Within r2SCAN meta-GGA, Ba2Al(PO4)2(OH) (P2_1/m) is found to have a volume of 12 Å³/atom.